First-principles data

At the r2SCAN+rVV10 level, NH4Mg(HSO4)(SO4)·2H2O (P-1, no. 2) shows a calculated band gap of 6.14 eV.

At the HSE06 level, C6H2O2Cl4·3H2O (P-1) shows a calculated band gap of 4.09 eV.